First-principles data

rev-vdW-DF2 gives the reaction HF* + O* → OH* + F* on Co(0001) (remark: this method missed its lab check; a lower minimum lies just before the saddle; the top lies below the separated reactants or products) an activation energy Ea (reference: reactants adsorbed separately) of -0.16 eV.